Compound & Case & Theory & Remark & Mean Born effective charge of La [e] & Mean Born effective charge of Hf [e] & Mean Born effective charge of Y [e] & Mean Born effective charge of O [e] \\
\hline
tetragonal HfO$_2$ (P42/nmc) whose cation sites are 3.12% La and 3.12% Y and whose O sites are 1.56% vacant for charge compensation & unstressed, disorder represented by a single Hf$_{30}$LaYO$_{63}$ quasirandom cell & r²SCAN+rVV10 & the tetragonal cell is distorted, and is tetragonal only on average & 4.20 & 5.21 & 3.98 & -2.61 \\